Calculated properties

ωB97M-V//ωB97X-D3(BJ) gives the dissociation of Mo(CO)3(PF3)⁺ into Mo(CO)3⁺ and PF3 in the gas phase (remark: not checked against measurements; far from the other functionals) a dissociation energy at 0 K of 1.30 eV.
ωB97M-V//ωB97X-D3(BJ) predicts that the gas-phase dissociation Ge(NHMe)(NEtMe)⁺ → Ge(NEtMe) + NHMe⁺ (rearranged) (remark: not checked against measurements) has a dissociation energy at 0 K of 1.77 eV.
ωB97M-V//ωB97X-D3(BJ) predicts that loss of Cl⁻ from gaseous YCl2Br⁻ to give YClBr (remark: not checked against measurements) has a dissociation energy at 0 K of 3.27 eV.
ωB97M-V//ωB97X-D3(BJ) gives the gas-phase dissociation AlMe2(NiPr2)⁺ → AlMe2 + NiPr2⁺ (rearranged) (remark: not checked against measurements) a dissociation energy at 0 K of 1.94 eV.
ωB97M-V//ωB97X-D3(BJ) gives the gas-phase dissociation Mo(CO)2(PF3)⁺ → Mo(CO)(PF3)⁺ + CO (remark: not checked against measurements; far from the other functionals; a ground state's spin is unsure) a dissociation energy at 0 K of 1.34 eV.
ωB97M-V//ωB97X-D3(BJ) predicts that the gas-phase dissociation HfCp2H2⁺ (rearranged) → HfCpH2⁺ + Cp (remark: not checked against measurements) has a dissociation energy at 0 K of 4.36 eV.
ωB97M-V//ωB97X-D3(BJ) predicts that the gas-phase dissociation Ru(MeCp)⁺ → Ru⁺ + MeCp (remark: not checked against measurements; unsure, as CCSD(T) disagrees; an atom's spin-orbit lowering may be too small) has a dissociation energy at 0 K of 4.58 eV.
ωB97M-V//ωB97X-D3(BJ) gives the gas-phase dissociation HfF4(NMe3)⁺ (in loosely held pieces) → HfF4 + NMe3⁺ (remark: not checked against measurements) a dissociation energy at 0 K of 0.21 eV.
ωB97M-V//ωB97X-D3(BJ) gives the gas-phase dissociation CF2⁻ → CF⁻ + F (remark: not checked against measurements) a dissociation energy at 0 K of 5.07 eV.
ωB97M-V//ωB97X-D3(BJ) gives the gas-phase dissociation MoCl4(PMe3)⁻ → MoCl4⁻ + PMe3 (remark: not checked against measurements; far from the other functionals) a dissociation energy at 0 K of 1.34 eV.
ωB97M-V//ωB97X-D3(BJ) predicts that loss of OH⁺ from gaseous CoF2(OH)⁺ to leave neutral CoF2 (remark: not checked against measurements; a ground state's spin is unsure) has a dissociation energy at 0 K of 3.40 eV.
ωB97M-V//ωB97X-D3(BJ) gives Y(SiH3)3⁻(g) → Y(SiH3)2⁻(g) + SiH3(g) (remark: not checked against measurements) a dissociation energy at 0 K of 2.69 eV.
ωB97M-V//ωB97X-D3(BJ) gives the gas-phase dissociation ZrCl(OH)⁺ → ZrCl⁺ + OH (remark: not checked against measurements) a dissociation energy at 0 K of 5.55 eV.
ωB97M-V//ωB97X-D3(BJ) predicts that the gas-phase dissociation LaH(NHMe)2⁻ → La(NHMe)2 + H⁻ (remark: not checked against measurements) has a dissociation energy at 0 K of 2.51 eV.
ωB97M-V//ωB97X-D3(BJ) gives Cl⁺ elimination from SnH2Cl2⁺ in vacuum to yield SnH2Cl (remark: not checked against measurements) a dissociation energy at 0 K of 6.22 eV.
ωB97M-V//ωB97X-D3(BJ) gives loss of Cl⁻ from gaseous SCl2⁻ to give SCl (remark: not checked against measurements) a dissociation energy at 0 K of 0.99 eV.
ωB97M-V//ωB97X-D3(BJ) predicts that Cl⁺ elimination from VO2Cl⁺ in vacuum to yield VO2 (remark: not checked against measurements; the double hybrid and the other functionals disagree) has a dissociation energy at 0 K of 5.90 eV.
ωB97M-V//ωB97X-D3(BJ) predicts that the gas-phase dissociation WCl5(OMe2)⁻ → WCl4(OMe2) + Cl⁻ (remark: not checked against measurements; far from the other functionals) has a dissociation energy at 0 K of 2.41 eV.
ωB97M-V//ωB97X-D3(BJ) predicts that loss of O⁻ from gaseous NO3⁻ to give NO2 (parent molecule: the neutral radical of the nitrato ligand) (remark: not checked against measurements) has a dissociation energy at 0 K of 4.63 eV.
ωB97M-V//ωB97X-D3(BJ) predicts that the gas-phase dissociation SiF3(OiPr)⁺ → SiF2(OiPr) + F⁺ (remark: not checked against measurements) has a dissociation energy at 0 K of 14.09 eV.
ωB97M-V//ωB97X-D3(BJ) gives the gas-phase dissociation Mo(C6H6)(CO)⁺ → Mo(C6H6) + CO⁺ (remark: not checked against measurements) a dissociation energy at 0 K of 9.72 eV.
ωB97M-V//ωB97X-D3(BJ) gives the gas-phase dissociation TaCl4(acac)⁺ → TaCl4⁺ + acac (acac: acetylacetonato) (remark: not checked against measurements) a dissociation energy at 0 K of 2.56 eV.
ωB97M-V//ωB97X-D3(BJ) predicts that the gas-phase dissociation Ir(CO)(PMe3)⁺ → Ir(PMe3) + CO⁺ (remark: not checked against measurements; includes a large, rough spin-orbit shift) has a dissociation energy at 0 K of 9.65 eV.
ωB97M-V//ωB97X-D3(BJ) predicts that the gas-phase dissociation MoO2Cl(NMe2)⁻ → MoOCl(NMe2) + O⁻ (remark: not checked against measurements; a ground state's spin is unsure) has a dissociation energy at 0 K of 6.61 eV.
ωB97M-V//ωB97X-D3(BJ) gives loss of F⁻ from gaseous ZrFCl2⁻ to give ZrCl2 (remark: not checked against measurements; a ground state's spin is unsure) a dissociation energy at 0 K of 4.80 eV.
ωB97M-V//ωB97X-D3(BJ) gives the gas-phase dissociation Si(SiMe3)F3⁻ → SiF3 + SiMe3⁻ (remark: not checked against measurements; the ion is at best metastable; a dipole-bound anion wouldn't show in this basis) a dissociation energy at 0 K of 2.43 eV.
ωB97M-V//ωB97X-D3(BJ) predicts that loss of I⁻ from gaseous NiOI⁻ to give NiO (remark: not checked against measurements) has a dissociation energy at 0 K of 2.76 eV.
ωB97M-V//ωB97X-D3(BJ) gives loss of OH⁺ from gaseous InO(OH)⁺ to leave neutral InO (remark: not checked against measurements) a dissociation energy at 0 K of 6.72 eV.
ωB97M-V//ωB97X-D3(BJ) predicts that the gas-phase dissociation GeH3(OMe)⁻ → GeH2(OMe)⁻ + H (remark: not checked against measurements; the ion is at best metastable) has a dissociation energy at 0 K of 0.95 eV.
ωB97M-V//ωB97X-D3(BJ) predicts that the gas-phase dissociation TeHCl⁺ → TeCl + H⁺ (remark: not checked against measurements) has a dissociation energy at 0 K of 7.08 eV.
ωB97M-V//ωB97X-D3(BJ) predicts that the gas-phase dissociation BCl3(SMe2)⁺ (in loosely held pieces) → BCl3⁺ + Me2S (remark: not checked against measurements) has a dissociation energy at 0 K of 3.16 eV.
ωB97M-V//ωB97X-D3(BJ) gives the gas-phase dissociation C2F5Cl⁻ (much stretched) → CF3CFCl + F⁻ (parent molecule: chloropentafluoroethane) (remark: not checked against measurements) a dissociation energy at 0 K of 2.25 eV.